DFT results

Compound, Space group, System, Method, Result
V2BaLiF11, I4/m, -, PBE+U, largest spin moment on one atom 1.030 μB
farringtonite Mg3P2O8, -, "[100], [010] shear strain component = +1.5%", HSE06@PBE, theoretical band gap 6.91 eV
CuCo2, I4/mmm, -, EAM (force field), bulk modulus 154 GPa
Ni9PtMn2, P4/mmm, -, MACE-MPA-0 (machine-learned potential), volume 11.7 Å³/atom